Computed values

1. tetragonal Ru2Ga3 (#139), +0.75% [100] uniaxial strain: r2SCAN meta-GGA (remark: without LO-TO splitting) highest zone-center phonon frequency 241 cm-1
2. In2Ga3AlN6 (P3m1): r2SCAN meta-GGA calculated band gap 1.07 eV